DFT results

Crystal; Space group; System; Theory; Remark; Result
C49 Si₂Zr(001) slab; -; 9.1 Å thick layer; PBE+rVV10L; -; electronic density of states near the Fermi level (within about 0.2 eV) 0.325 states/eV per atom
HfMoN₂(11-20) slab; P-6m2, hexagonal; 3.6 Å thick layer; PBEsol; -; electronic density of states near the Fermi level (within about 0.2 eV) 0.623 states/eV per atom
Al₄CuW(110) slab; Cmme, orthorhombic; 9.0 Å thick layer; r2SCAN+SOC; -; electronic density of states near the Fermi level (within about 0.2 eV) 0.449 states/eV per atom
Ga2AsCl; Pmn21; -; PBEsol; doubtful; electronic density of states near the Fermi level (within about 0.2 eV) 0.056 states/eV per atom
Nb(111) slab; -; 13.2 Å thick layer; PBEsol; -; electronic density of states near the Fermi level (within about 0.2 eV) 1.263 states/eV per atom
FePbRu₂(110) slab; Fm-3m, cubic; 8.8 Å thick layer; r2SCAN; -; "electronic density of states near the Fermi level (within about 0.2 eV) 0.716 states/eV per atom; spin polarization near the Fermi level 7.58 %; largest atomic spin magnetic moment 3.315 μB"
MoWN2; P-6m2; (11-20) surface, 7.1 Å film; rev-vdW-DF2; -; electronic density of states near the Fermi level (within about 0.2 eV) 0.617 states/eV per atom
hexagonal close-packed Sr(10-10) slab; -; 14.5 Å thick layer; PBEsol; -; electronic density of states near the Fermi level (within about 0.2 eV) 1.415 states/eV per atom
AsNi; -; (11-20)-oriented film, thickness ≈ 7 Å; r2SCAN; -; electronic density of states near the Fermi level (within about 0.2 eV) 0.570 states/eV per atom
Ti; P6/mmm; (0001) surface, 12.1 Å film; PBE; -; electronic density of states near the Fermi level (within about 0.2 eV) 1.018 states/eV per atom
NiPd; -; (110)-oriented film, approximately 9 Å thick, {100} in cubic notation; PBEsol; -; "electronic density of states near the Fermi level (within about 0.2 eV) 1.648 states/eV per atom; spin polarization near the Fermi level -71.18 %; largest atomic spin magnetic moment 0.889 μB"
MgLiSn; F-43m; -; PBEsol; -; "electronic density of states near the Fermi level (within about 0.2 eV) 0.426 states/eV per atom; mean carrier speed at the Fermi energy 8.384 10⁵ m/s"